Calculated properties

## Ti3NbHg2C2 [P3m1]
DFT (r2SCAN) results
shear modulus G: 74 GPa
elastic modulus: 190 GPa

## TiCo<sub>2</sub>Sn<sub>2</sub> [P-3m1, trigonal]
DFT (r2SCAN) results
shear modulus G: 76 GPa
elastic modulus: 194 GPa

## MnMo<sub>2</sub>N<sub>3</sub> [P4/mmm, tetragonal]
DFT (r2SCAN) results
shear modulus G: 168 GPa
elastic modulus: 421 GPa

## EuNiSi3 [I4mm]
DFT-PBE results
shear modulus G: 62 GPa
elastic modulus: 154 GPa

## Bi<sub>2</sub>O<sub>2</sub>Te [I4/mmm, tetragonal]
DFT (r2SCAN) results
shear modulus G: 35 GPa
elastic modulus: 92 GPa

## NiPtSe<sub>2</sub> [P4<sub>2</sub>/m, tetragonal]
DFT (r2SCAN) results
shear modulus G: 37 GPa
elastic modulus: 99 GPa

## Tl4Hg3O4 [P2/m]
r2SCAN+rVV10 results
shear modulus G: 11 GPa
elastic modulus: 30 GPa

## LiBeSb [P6<sub>3</sub>mc, hexagonal]
DFT (r2SCAN) results
shear modulus G: 50.5 GPa
elastic modulus: 118 GPa